Task: estimate the PBEsol result for ordered In0.5Al0.5N in Cm, #8.
Answer: cell parameter a 12.13 Å, b lattice parameter 3.307 Å, cell length c 5.774 Å, calculated density 5.502 g/cm3, mean distance to the closest neighbouring atom 1.960 Å and conventional unit cell angle β 117.7 degrees

Q: What does rev-vdW-DF2 give for a two-dimensional (2D) nanosheet of WS2 (tungsten disulphide) (two monolayers stacked with a 180° twist, sulfur above tungsten)?
A: The cell parameter a is 3.170 Å, the mean distance to the closest neighbouring atom is 2.417 Å, the out-of-plane distance between the outermost atoms is 9.387 Å and the vertical separation of the two layer centers is 6.231 Å.

Task: estimate the PBE+D3(BJ) result for a two-dimensional (2D) nanosheet of ordered In0.5Ga0.5Se (two monolayers stacked with a 180° twist, selenium above indium).
Answer: cell parameter a 3.892 Å, mean distance to the closest neighbouring atom 2.571 Å, out-of-plane distance between the outermost atoms 13.33 Å and vertical separation of the two layer centers 8.210 Å

Task: estimate the PBE+D3(BJ) result for a two-dimensional (2D) nanosheet of NbSe2 (niobium(IV) selenide) (double layer, interlayer rotation 180°, Se–Se eclipsed across the interface).
Answer: cell parameter a 3.424 Å, mean distance to the closest neighbouring atom 2.594 Å, out-of-plane distance between the outermost atoms 10.12 Å and vertical separation of the two layer centers 6.744 Å

Task: estimate the PBE+D3(BJ) result for a two-dimensional (2D) nanosheet of PtSSe (two monolayers stacked with a 180° twist, selenium above platinum).
Answer: cell parameter a 3.630 Å, mean distance to the closest neighbouring atom 2.444 Å, out-of-plane distance between the outermost atoms 7.796 Å and vertical separation of the two layer centers 5.236 Å

Task: estimate the PBEsol result for MoNiCuAl in Pmmm, #47.
Answer: cell parameter a 3.657 Å, b lattice parameter 3.697 Å, cell length c 3.798 Å, calculated density 7.926 g/cm3, mean distance to the closest neighbouring atom 2.600 Å and mean Al–neighbor distance (12 nearest neighbors) 2.629 Å

Task: estimate the PBEsol result for MoRe3 in P-6m2, #187.
Answer: cell parameter a 2.754 Å, cell length c 8.998 Å, calculated density 18.39 g/cm3, mean distance to the closest neighbouring atom 2.726 Å and mean Mo–neighbor distance (12 nearest neighbors) 2.774 Å

Q: What does PBE give for FeCo2 in P-6m2?
A: The cell parameter a is 2.494 Å, the cell length c is 12.40 Å, the calculated density is 8.633 g/cm3, the mean distance to the closest neighbouring atom is 2.481 Å and the mean Co–neighbor distance (12 nearest neighbors) is 2.501 Å.

Task: estimate the PBE+D3(BJ) result for a two-dimensional (2D) nanosheet of WSeTe (2L, parallel, top-layer Te over bottom-layer W).
Answer: cell parameter a 3.395 Å, mean distance to the closest neighbouring atom 2.607 Å, out-of-plane distance between the outermost atoms 10.20 Å and vertical separation of the two layer centers 6.687 Å

Task: estimate the PBE+D3(BJ) result for a two-dimensional (2D) nanosheet of GaSe (gallium(II) selenide) (double layer, interlayer rotation 180°, Se–Se eclipsed across the interface).
Answer: cell parameter a 3.773 Å, mean distance to the closest neighbouring atom 2.468 Å, out-of-plane distance between the outermost atoms 13.45 Å and vertical separation of the two layer centers 8.609 Å

Task: estimate the r²SCAN+D3(BJ) result for a two-dimensional (2D) nanosheet of CdCl2 (cadmium(II) chloride).
Answer: cell parameter a 3.828 Å, mean distance to the closest neighbouring atom 2.645 Å and out-of-plane distance between the outermost atoms 2.906 Å

Q: What does PBE+D3(BJ) give for a sheet of Y2Te2Se (two layers, parallel, Te over Y)?
A: The cell parameter a is 4.197 Å, the mean distance to the closest neighbouring atom is 2.960 Å, the out-of-plane distance between the outermost atoms is 17.15 Å and the vertical separation of the two layer centers is 10.21 Å.